compound  space group  case  method  remark  pair binding energy (positive when binding is favorable) [eV]
molybdenum  Im-3m  Ru-H pair (Ru on Mo's site and interstitial H), 108-site supercell, 4.76 Å apart, sharing 1 host neighbour, H beside 4 Mo  RPBE on rescaled r2SCAN geometries  not checked against measurements  0.018